Simulation summary

According to r2SCAN, the (0001) facet of Na2MgSn (space group P63/mmc) (Na-terminated, with MgSn beneath) has a calculated surface band gap of 0.16 eV.
According to r2SCAN+rVV10, the (11-20) facet of Tb7FeI12 (space group R-3) (I-terminated, with I beneath) (remark: 4f levels left out) has a calculated surface band gap of 0.14 eV.
At the r2SCAN+rVV10 level, the (001) surface of Rb3BAs2 (space group C2/c) (ending in Rb over As) shows a calculated surface band gap of 1.48 eV.
According to r2SCAN, the (001) facet of SrCu3O4 (space group Cmmm) (terminated by a half-occupied layer of Sr, with Cu3O4 beneath) has a calculated surface band gap of 0.65 eV.
According to r2SCAN, the (101) facet of Pr6N3S4Br (space group Pnma) (terminated by S (out of PrNS), with Pr, Pr, S, N, Pr2NS2, S, Pr, PrN (out of PrNS) and Pr beneath) (remark: 4f levels left out) has a calculated surface band gap of 1.25 eV.
At the r2SCAN+rVV10 level, the (101) facet of guanajuatite (Bi2Se3) (Se-terminated, with Se beneath) shows a calculated surface band gap of 1.27 eV.
At the r2SCAN level, the (110) facet of zinc-blende AlN (AlN-terminated, with AlN beneath) shows a calculated surface band gap of 3.39 eV.
According to r2SCAN, the (100) facet of GaAlO3 (space group Pna21) (terminated by 2 O (out of Ga2Al2O3), with Ga2Al2O (out of Ga2Al2O3) and 6 O beneath) has a calculated surface band gap of 3.49 eV.